DFT results

According to ωB97X-D3(BJ), the gas-phase insertion Al(CH3)2Cl + GeH2 → Al(GeH2Cl)(CH3)2 (remark: the bond is only partly broken in the product) has a Hirshfeld charge on Al in the product of 0.41 e and a Hirshfeld charge on Ge in the product of 0.17 e.